- GaAs (gallium(III) arsenide), vacancy-boron pair (VGa–BGa), charge -1, spin 1, about Cs symmetry, nucleus: As with 1 B at 2.12 Å and 2 Ga at 2.50 Å, with the most spin: r2SCAN on HSE06 geometries (remark: the isotropic part lacks core polarization; in a test radical the isotropic part was over 25% off the all-electron value) isotropic ⁷⁵As hyperfine coupling a 149 MHz, axial ⁷⁵As hyperfine coupling b (A∥ = a + 2b) 60.1 MHz